Formula, Space group, Theory, Remark, Bulk modulus B [GPa]
MgPbSe₂, P-3m1, PET-OMAD-S (machine-learned potential), -, 54
beta-Bi₂Pd, -, r²SCAN, -, 55
Ti₂MoSn, Cmcm, GGA-PBEsol, -, 154
HgMn₃SeTe₃, P3m1, PET-OMat-S (machine-learned potential), not the ground state, 36
SrCaMgAsP, Cmc2₁, PET-OMAD-S (machine-learned potential), -, 44
B₅AlP₄As₂, P3m1, PET-MAD-S 1.6 (machine-learned potential), -, 129
CsRbSn2O3, R-3m, LDA, -, 30
MgZn₃Se₂STe, Cm, GGA-PBEsol, -, 58
TiOs2Ge, Fm-3m, GGA-PBEsol, -, 278
Ta₃NbN₂, P3m1, PET-OMat-S (machine-learned potential), -, 245
Ru2AgCu3, Amm2, PET-OMat-S (machine-learned potential), -, 167
Sc₃GeSe₂, Immm, HSE, -, 85